Simulation summary

Formula & Symmetry & System & Theory & Remark & Result \\
\hline
C15 Pt$_{2}$Pu & - & gold-on-platinum substitution, site fraction 1/16 & mBEEF & - & electronic density of states near the Fermi level (within about 0.4 eV) 2.167 states/eV per atom; near-E$_{F}$ spin polarization 79.84 %; net spin magnetic moment per cell 42.92 Bohr magnetons; largest single-site spin moment (m$_{max}$) 5.423 Bohr magnetons \\
Y4PdGa12 & Im-3m & - & GGA-PBEsol & doubtful & electronic density of states near the Fermi level (within about 0.4 eV) 0.249 states/eV per atom \\